Ta [Im-3m], hydrogen in an interstitial position (H(i)), most stable position, H coordination: 4 Ta
functional: r²SCAN
remark: rough, from a coarse k-mesh
Ω_rel: 2.7 Å³